DFT results

* tetragonal SrTiO₃ (I4/mcm), oxygen–strontium divacancy, charge +1, spin 1/2, on the O site with 4 Sr and 2 Ti at a mean 2.49 Å, about C1 symmetry, nucleus: Sr with 12 O at 2.64 to 2.96 Å, 2.94 Å from the atom with the most spin: DD-PBE0 on HSE06 geometries (remark: this charge is never the stable one; some of the distortion may be the host's own) ⁸⁷Sr QCC (eQV_zz/h) -19.0 MHz, Voronoi atomic spin population ρ -0.003 electrons